With r²SCAN+rVV10, we obtain for the reaction As-Se + H2O → As-OH + H-Se of one molecule with one As-Se bond in As2Se3 (amorphous) (pristine network before the molecule arrives, at one representative 2.43 Å bond from the attacked As in its AsSe3 unit to the leaving Se, which bridges 2 As at 98°) (remark: a learned potential made the glass) a Bader charge of the attacked As of 0.55 e and a Bader charge of the leaving Se of -0.38 e.